- Ti29N35 (P-1), (001) surface: r²SCAN surface energy 1.3 J/m2
- Ga₄Re₁₂W₁₃ (#217), (110)-oriented surface: r²SCAN surface energy 2.9 J/m2
- MAX-phase GaMo₂C, (101̄0)-oriented surface: r²SCAN surface energy 1.7 J/m2
- SnRb₅O₃ (#12), (010)-oriented surface: r2SCAN+rVV10 surface energy 0.2 J/m2
- CdCu₂SiTeS₃ (#8), (001)-oriented surface: r²SCAN (remark: may be polar) surface energy 0.8 J/m2
- Ti₂LuN₂ (#71), (105)-oriented surface: r²SCAN surface energy 1.8 J/m2
- Bi₄RhNi (#10), (101)-oriented surface, no spin: r²SCAN surface energy 0.8 J/m2
- LiCa4GaAs2Te3 (P2/m), (101) surface: r2SCAN+rVV10 (remark: may be polar) surface energy 0.7 J/m2
- Ni₂CoV (#63), (110)-oriented surface: r²SCAN surface energy 2.6 J/m2
- MoPb₁₂KS₁₄ (#1), (100)-oriented surface: r2SCAN+rVV10 surface energy 0.4 J/m2
- Al₁₆Li₁₅O₃₂ (#166), (101̄1)-oriented surface: r²SCAN surface energy 1.1 J/m2
- Cs2BaSiO4 (C2/m), (111) surface: r²SCAN (remark: perhaps lowered by a distortion) surface energy 0.5 J/m2
- CaAu5Al (I-4m2), (110) surface: r²SCAN surface energy 0.8 J/m2
- InHf₂N (#194), (101̄2)-oriented surface: r²SCAN surface energy 1.7 J/m2
- Pt₄IrNi₃Ta₄ (#6), (010)-oriented surface, no spin: r²SCAN surface energy 2.1 J/m2
- FeMn₃Nb₄ (#229), (211)-oriented surface: r²SCAN surface energy 2.8 J/m2
- BS (#160), (011̄8)-oriented surface: r2SCAN+rVV10 (remark: may be polar) surface energy 1.0 J/m2
- HfCo5 (F-43m), (311) surface: r²SCAN surface energy 2.4 J/m2
- Sn2Nb2O7 (I-42d), (101) surface: r²SCAN surface energy 0.3 J/m2
- ordered Sr₀.₇₅Ca₂.₂₅N₂ (#148), (101̄1)-oriented surface: r2SCAN+U surface energy 0.8 J/m2
- GaFe₈ (#148), (112̄6)-oriented surface: r²SCAN surface energy 2.5 J/m2
- Hf₇BiSi₇BO₃₂ (#25), (120)-oriented surface: r2SCAN+rVV10 surface energy 1.5 J/m2
- MnP-type RhAs, (101)-oriented surface: r2SCAN+rVV10 surface energy 1.2 J/m2
- Sc₂CuCsSe₄ (#63), (010)-oriented surface: r2SCAN+rVV10 surface energy 0.6 J/m2
- Al₂Mg₂Si₆C₇O₃ (#164), (011̄1)-oriented surface: r2SCAN+rVV10 (remark: may be polar) surface energy 3.1 J/m2
- Ti₃GaTl₉O₁₂ (#4), (011)-oriented surface: r²SCAN surface energy 0.1 J/m2
- BiNi₁₁TiZr₃₅N₁₂ (#25), (101)-oriented surface, no spin: r²SCAN surface energy 1.7 J/m2
- monoclinic Cu₂SiS₃, (021)-oriented surface: r2SCAN+rVV10 (remark: may be polar) surface energy 0.7 J/m2
- La₆O₁₀ (#12), (313̄)-oriented surface: r²SCAN surface energy 0.9 J/m2
- B₂CN₂ (#156), (0001)-oriented surface: r²SCAN surface energy 3.3 J/m2
- FeCu₅Y₂Ba₄O₁₄ (#65), (130)-oriented surface: r²SCAN surface energy 1.0 J/m2
- LiMgZnAlS4 (I-4), (112) surface: r²SCAN surface energy 0.8 J/m2